Compound, Case, Functional, out-of-plane distance between the outermost atoms [angstrom], Average distance from the impurity site to the 6 nearest atoms [angstrom], Relative variation of the area per atom [%]
zirconium sulfide ZrS₂, "vanadium dopant on a Zr site in a sheet, V doping level: 11.1%", r2SCAN meta-GGA, 2.898, 2.427, -1.844